Calculated properties

Q: What does r2SCAN+rVV10 give for Mo at the Rh(111)/bilayer graphene coincidence interface (a single solute atom per 0.81 nm², 13:16 in-plane cell ratio, misoriented by 13.9°, graphene strained -1.6%/-1.6%) (remark: the same calculation in r2SCAN missed its lab check; an idealized interface, with no sites tried inside the graphene; the host has moments that may be an artifact)?
A: The Rice-Wang change in cleavage work per impurity atom (negative when embrittling), impurity left on the Rh side of the cleaved interface is 0.03 eV and the change in ideal work of separation per area, solute remaining on the Rh surface is 0.01 J/m².

Task: estimate the r²SCAN result for substitutional W_Ni at the coincidence boundary between NiAl (110) and N-terminated wz-AlN (000-1) (solute coverage 1 atom per 0.93 nm², 8:11 coincidence cell, 12.4° rotation, AlN strained 3.7% and -2.7%) (remark: this method missed its lab check; an idealized interface, with no sites tried inside the AlN; the conductor would break within itself first).
Answer: Rice-Wang embrittlement energy per solute atom, signed negative for embrittlers and positive for cohesion enhancers, solute ending up on the NiAl fracture surface -0.49 eV and solute-induced change in the work of separation per unit area, with the solute left on the NiAl fracture surface -0.08 J/m²

Task: estimate the r²SCAN result for manganese substituting for silicon at the Σ3 (112)[1-10] symmetric tilt grain boundary in fluorite CoSi2 (area per solute atom of 1.04 nm²) (remark: not checked against measurements; the fracture surfaces are metastable).
Answer: Rice-Wang embrittlement energy per solute atom, signed negative for embrittlers and positive for cohesion enhancers, solute at its lowest-energy site on either fracture surface -0.44 eV, change in the Griffith work of interfacial separation due to the solute (most stable site on either fracture surface) -0.07 J/m² and fracture-surface segregation energy, lowest over the sites of both surfaces, relative to substitutional solute in bulk CoSi2 (negative = attractive) -1.39 eV

Task: estimate the RPBE result for P at the Σ11 (113)[1-10] symmetric tilt grain boundary in bcc Mo (area per solute atom of 0.99 nm²) (remark: only its sign in r2SCAN was checked against measurements).
Answer: Rice-Wang embrittlement energy per solute atom, signed negative for embrittlers and positive for cohesion enhancers, solute at its lowest-energy site on either fracture surface -0.79 eV

Q: What does GGA-PBEsol give for Mg substituting for Mo at the coincidence interface of tetragonal MoSi2(110) with Ti-terminated TiN(111) (one solute atom per 0.71 nm², matched at 4:9 surface cells, rotated by 0.1°, TiN strained by 0.9% and 0.6%) (remark: the same calculation in r2SCAN missed its lab check; an idealized interface, with no sites tried inside the TiN; the conductor would break within itself first)?
A: The Rice-Wang embrittlement energy per solute atom, signed negative for embrittlers and positive for cohesion enhancers, solute ending up on the TiN fracture surface is -0.86 eV.

Q: What does RPBE give for Co substituting for Si at the (101) twin boundary in MnP-type NiSi (one solute atom per 1.01 nm²) (remark: not checked against measurements; the fracture surfaces are metastable)?
A: The Rice-Wang embrittlement energy per solute atom, signed negative for embrittlers and positive for cohesion enhancers, solute at its lowest-energy site on either fracture surface is -0.78 eV.

Q: What does r²SCAN give for Ti_Hf at the (110) twin boundary in monoclinic HfO2 (charge 0, GB area of 1.15 nm² per solute atom) (remark: not checked against measurements; the cut leaves faces that lie above the crystal's plain ones)?
A: The change in Griffith work of interfacial separation per solute atom (Rice-Wang, negative if embrittling), solute kept at the site where cleavage finds it is -0.33 eV, the change in the Griffith work of interfacial separation due to the solute (solute left at the site where cleavage finds it) is -0.05 J/m² and the surface segregation energy from a substitutional site in bulk HfO2, solute left at its as-cleaved site (negative if bound) is -0.69 eV.

Q: What does r²SCAN give for Mg at the Ir/TiN coincidence phase boundary with (111) planes facing each other and N-terminated TiN (solute coverage 1 atom per 1.02 nm², 16:13 coincidence cell, 13.9° rotation, TiN strained 0.8% and 0.8%) (remark: this method missed its lab check; an idealized interface, with no sites tried inside the TiN)?
A: The Rice-Wang embrittlement energy per solute atom, signed negative for embrittlers and positive for cohesion enhancers, solute ending up on the TiN fracture surface is -0.10 eV and the solute-induced change in the work of separation per unit area, with the solute left on the TiN fracture surface is -0.02 J/m².

Task: estimate the GGA-PBEsol result for Sn at the Σ7 (321)[-111] symmetric tilt grain boundary in fcc Ir (one solute atom per 0.83 nm²) (remark: only its sign in r2SCAN was checked against measurements).
Answer: change in Griffith work of interfacial separation per solute atom (Rice-Wang, negative if embrittling), solute kept at the site where cleavage finds it -1.72 eV

Task: estimate the rev-vdW-DF2 result for S at the coincidence interface of Cu(111) with two sheets of 2H-MoS2 (solute coverage 1 atom per 1.04 nm², 19:12 coincidence cell, 6.6° rotation, MoS2 strained -0.2% and -0.2%) (remark: the same calculation in r2SCAN missed its lab check; an idealized interface, with no sites tried inside the MoS2; includes a transfer of charge that parted faces wouldn't have).
Answer: Rice-Wang embrittlement energy per solute atom, signed negative for embrittlers and positive for cohesion enhancers, solute ending up on the MoS2 fracture surface 1.44 eV

Q: What does RPBE give for C in place of Si at the WSi2(110) (tetragonal) / TaN(0001) (WC-type, Ta-terminated) coincidence interface (solute coverage 1 atom per 0.71 nm², 4:9 coincidence cell, 0.2° rotation, TaN strained 3.1% and 2.3%) (remark: the same calculation in r2SCAN missed its lab check; an idealized interface, with no sites tried inside the TaN; the conductor would break within itself first)?
A: The Rice-Wang embrittlement energy per solute atom, signed negative for embrittlers and positive for cohesion enhancers, solute ending up on the TaN fracture surface is -0.78 eV.

Q: What does GGA-PBEsol give for fcc Rh Σ11 (113)[1-10] symmetric tilt grain boundary containing Pd solute (area per solute atom of 0.84 nm²) (remark: only its sign in r2SCAN was checked against measurements)?
A: The Rice-Wang embrittlement energy per solute atom, signed negative for embrittlers and positive for cohesion enhancers, solute at its lowest-energy site on either fracture surface is -0.49 eV.